* orthorhombic Mo1 O8 Ta2 (Cmm2): DD-r²SCANH with spin-orbit coupling calculated bandgap energy 3.1 eV
* tetragonal B2 C2 Ca1 (I4/mcm): HSE06 calculated bandgap energy 1.0 eV